First-principles data

* SrBr2 [Pnma], neutral Br vacancy (3-fold site), 24-atom cell, Br-rich: MACE-MPA-0+D3(BJ) (machine-learned potential) formation energy 3.68 eV
* NaCl-type SrS, neutral vacant Sr site, 32-atom supercell, S-rich conditions: PBE formation energy 2.94 eV
* CrTiHfN3 [Imm2], neutral Cr vacancy, 30-atom cell, from the pure elements: r²SCAN+rVV10 (remark: doubtful: it includes the strain energy of another functional's geometry) formation energy 0.40 eV
* ordered Sn0.125Si0.875 [P-43m, No. 215], neutral vacant Si site (next to 4 Si), 32-atom supercell, Si-rich conditions: MACE-MPA-0 (machine-learned potential) formation energy 2.07 eV
* rutile NiF2 [P4_2/mnm, No. 136], neutral vacant Ni site, 24-atom supercell, F-rich conditions: SCAN (remark: doubtful: it includes the strain energy of another functional's geometry) formation energy -1.03 eV
* ordered In0.75Ga0.25P0.5As0.5 [Amm2, No. 38], neutral Ga-on-In antisite defect (site 2 of 2), 32-atom supercell, referenced to the pure elements: PET-OMat-S (machine-learned potential) formation energy -0.20 eV
* ordered NbAs0.25P0.75 [C2, No. 5], neutral vacant As site, 32-atom supercell, referenced to the pure elements: r²SCAN+D3(BJ) (remark: doubtful: it includes the strain energy of another functional's geometry) formation energy 4.28 eV
* ordered Hf0.25Zr0.25Ti0.5N [I-4m2, No. 119], neutral vacant N site (next to 2 Hf, 3 Ti and 1 Zr), 32-atom supercell, referenced to the pure elements: PBE formation energy 2.95 eV